Calculated properties

We ran r2SCAN on SrAu2InGa (I-4m2, no. 119) and found that its hyperbolic spectral bandwidth Δ(ħω) is 0.00 eV and its mean imaginary dielectric constant ε₂ due to interband transitions at wavelengths of 800 to 2500 nm is 28.

We ran r2SCAN on Sr3Mg3In8 (Immm, no. 71) and found that its hyperbolic spectral bandwidth Δ(ħω) is 0.00 eV and its mean imaginary dielectric constant ε₂ due to interband transitions at wavelengths of 800 to 2500 nm is 35.

When Y2MgPt3Ga4 (P-4m2, no. 115) is calculated with r2SCAN, the hyperbolic spectral bandwidth Δ(ħω) is 0.00 eV and the mean imaginary dielectric constant ε₂ due to interband transitions at wavelengths of 800 to 2500 nm is 39.

When LuNiGa2 (Cmcm, no. 63) is calculated with r2SCAN, the hyperbolic spectral bandwidth Δ(ħω) is 0.00 eV and the mean imaginary dielectric constant ε₂ due to interband transitions at wavelengths of 800 to 2500 nm is 26.

We ran r2SCAN on Sr2Au2In3 (C2/m, no. 12) and found that its hyperbolic spectral bandwidth Δ(ħω) is 0.00 eV and its mean imaginary dielectric constant ε₂ due to interband transitions at wavelengths of 800 to 2500 nm is 44.

We ran r2SCAN on Y5S4 (R-3m, no. 166) and found that its hyperbolic spectral bandwidth Δ(ħω) is 0.00 eV and its mean imaginary dielectric constant ε₂ due to interband transitions at wavelengths of 800 to 2500 nm is 35.

We ran r2SCAN on Lu2Ni2Al (Immm, no. 71) and found that its hyperbolic spectral bandwidth Δ(ħω) is 0.00 eV and its mean imaginary dielectric constant ε₂ due to interband transitions at wavelengths of 800 to 2500 nm is 35.

When Ba2Mg7 (R-3m, no. 166) is calculated with r2SCAN, the hyperbolic spectral bandwidth Δ(ħω) is 0.00 eV and the mean imaginary dielectric constant ε₂ due to interband transitions at wavelengths of 800 to 2500 nm is 39.

When Ir2Cu2Zn5 (P-1, no. 2) is calculated with r2SCAN, the hyperbolic spectral bandwidth Δ(ħω) is 0.00 eV and the mean imaginary dielectric constant ε₂ due to interband transitions at wavelengths of 800 to 2500 nm is 33.

When FeNi (Pmmn, no. 59) is calculated with r2SCAN, the hyperbolic spectral bandwidth Δ(ħω) is 0.00 eV and the mean imaginary dielectric constant ε₂ due to interband transitions at wavelengths of 800 to 2500 nm is 26.

We ran r2SCAN+rVV10 on In2SnBi3 (P2_1/m, no. 11) and found that its hyperbolic spectral bandwidth Δ(ħω) is 0.00 eV and its mean imaginary dielectric constant ε₂ due to interband transitions at wavelengths of 800 to 2500 nm is 90.

When Sr2NiCu6Zn (C2/m, no. 12) is calculated with r2SCAN, the hyperbolic spectral bandwidth Δ(ħω) is 0.00 eV and the mean imaginary dielectric constant ε₂ due to interband transitions at wavelengths of 800 to 2500 nm is 36.

When In5SnBi2 (Pbam, no. 55) is calculated with r2SCAN+rVV10, the hyperbolic spectral bandwidth Δ(ħω) is 0.00 eV and the mean imaginary dielectric constant ε₂ due to interband transitions at wavelengths of 800 to 2500 nm is 86.

We ran r2SCAN on Ba2MgAg4Al3 (P-4m2, no. 115) and found that its hyperbolic spectral bandwidth Δ(ħω) is 0.00 eV and its mean imaginary dielectric constant ε₂ due to interband transitions at wavelengths of 800 to 2500 nm is 37.

When YMg2Ru (Cmcm, no. 63) is calculated with r2SCAN, the hyperbolic spectral bandwidth Δ(ħω) is 0.00 eV and the mean imaginary dielectric constant ε₂ due to interband transitions at wavelengths of 800 to 2500 nm is 35.

When YPd2Au3 (Imm2, no. 44) is calculated with r2SCAN, the hyperbolic spectral bandwidth Δ(ħω) is 0.00 eV and the mean imaginary dielectric constant ε₂ due to interband transitions at wavelengths of 800 to 2500 nm is 36.

We ran r2SCAN on SrScAu2 (P4/mmm, no. 123) and found that its hyperbolic spectral bandwidth Δ(ħω) is 0.00 eV and its mean imaginary dielectric constant ε₂ due to interband transitions at wavelengths of 800 to 2500 nm is 25.

When La2NiCu3Sn4 (P-4m2, no. 115) is calculated with r2SCAN, the hyperbolic spectral bandwidth Δ(ħω) is 0.00 eV and the mean imaginary dielectric constant ε₂ due to interband transitions at wavelengths of 800 to 2500 nm is 27.

When Y6AgTe5 (C2/m, no. 12) is calculated with r2SCAN+rVV10, the hyperbolic spectral bandwidth Δ(ħω) is 0.00 eV and the mean imaginary dielectric constant ε₂ due to interband transitions at wavelengths of 800 to 2500 nm is 25.

When Hf3Zr3CoAs2 (P-62m, no. 189) is calculated with r2SCAN, the hyperbolic spectral bandwidth Δ(ħω) is 0.00 eV and the mean imaginary dielectric constant ε₂ due to interband transitions at wavelengths of 800 to 2500 nm is 31.

We ran r2SCAN on Ta3Nb4Mo (P4/mmm, no. 123) and found that its hyperbolic spectral bandwidth Δ(ħω) is 0.00 eV and its mean imaginary dielectric constant ε₂ due to interband transitions at wavelengths of 800 to 2500 nm is 17.

We ran r2SCAN on VCoRuIr (Pmmm, no. 47) and found that its hyperbolic spectral bandwidth Δ(ħω) is 0.00 eV and its mean imaginary dielectric constant ε₂ due to interband transitions at wavelengths of 800 to 2500 nm is 70.

When Au4InSb (P2/c, no. 13) is calculated with r2SCAN, the hyperbolic spectral bandwidth Δ(ħω) is 0.00 eV and the mean imaginary dielectric constant ε₂ due to interband transitions at wavelengths of 800 to 2500 nm is 61.

When PtBi2S (R-3m, no. 166) is calculated with r2SCAN, the hyperbolic spectral bandwidth Δ(ħω) is 0.00 eV and the mean imaginary dielectric constant ε₂ due to interband transitions at wavelengths of 800 to 2500 nm is 39.